DFT results

## conversion of surface-bound cyclo[CCCH2CH2CCCH2CH] to cyclo[CCCH2CH2CCCHCH] by O adatoms, with OH* as co-product, on Ir(100)
RPBE//rev-vdW-DF2 results
activation barrier from reactants adsorbed at infinite separation: 1.08 eV

## hydroxylated (101) face of α-cristobalite SiO2 with 4.9 OH nm⁻² present as single silanols, band of the rock of CH3 bonded to Si (the highest in wavenumber of 3 such; 3 modes per cell) at the reacting site before the step O-SiMe3* + WF6 → O-WF5* + SiMe3F (earlier: SiMe3(NMe2) binds at O-H and loses NMe2 as HNMe2), in-plane cell area of 1.6 nm²
r2SCAN+rVV10 results
remark: not checked against measurements
per-cell infrared absorption intensity for light polarized normal to the surface: 17 km/mol

## gas-phase dissociation Ta(CH2SiMe3)Cl4⁺ → TaCl4 + CH2SiMe3⁺ (rearranged)
ωB97M-V//ωB97X-D3(BJ) results
remark: not checked against measurements; the ion is at best metastable
dissociation energy at 0 K: -0.23 eV

## Si(110), with one H on each top Si atom, then modified (added HF: 1.6 per nm²), recoil ejection of F from the surface, kick along the outward normal to the F atom, which has 1 F-Si bond to the surface and is outermost, 1.25 nm² cell at 0 K
r2SCAN meta-GGA results
remark: this method missed its lab check on differences between elements' cohesive energies
energy to remove a neutral F atom to infinity without relaxation: 6.57 eV

## β-Si3N4(0001) with 6.0 OH and 6.0 NH per nm², band of the Si-O stretch of OH bonded to Si (4 modes per cell) at the reacting site before the step O-H* + Hf(NMe2)4 → O-Hf(NMe2)3* + HNMe2, 1.5 nm² cell
DFT (PBEsol) results
average length of the bonds undergoing the stretching vibration: 1.638 Å

## bare Mo(110), band of the C-N stretch of NH bonded to C and two Mo (mixed with the bend of CH bonded to two C and two Mo; one mode per cell) at the reacting site after the step aniline → NHPh* + H* (aniline dissociates at a bond to H), 1.1 nm² cell
rev-vdW-DF2 results
remark: not checked against measurements; the product may have lower forms
per-cell infrared absorption intensity for light polarized normal to the surface: 0.2 km/mol

## alpha-Ga2O3, Si-on-O substitution
r2SCAN with HSE06 band edges results
remark: an unsure finite-size correction
ZPL energy for hole capture by the +5 charge state: 2.45 eV
structural relaxation energy after a defect of charge +5 captures a hole: 1.34 eV
⟨ħω⟩ (h⁺ capture, initial q = +5): 46 meV
lower limit on the Huang–Rhys factor for hole capture by a center of charge +5: 29.3
classical hole capture barrier from the configuration coordinate diagram (initial charge +5): 0.23 eV
emission FWHM at 300 K for hole capture in charge state +5: 0.69 eV

## GaN(0001) with 3 Cl per 4 outermost Ga atoms, reaction Ga* + Cl* + Hacnac(g) → Ga(acnac)* + HCl(g) (acnac = 4-iminopent-2-en-2-olate) at a top Ga atom (originally bonded to 3 N and 2 Cl), surface area of 1.05 nm² per cell
rev-vdW-DF2//r2SCAN+rVV10 results
remark: not checked against measurements; the polar slab has an unscreened field
reaction energy of the ligand's uptake: 0.18 eV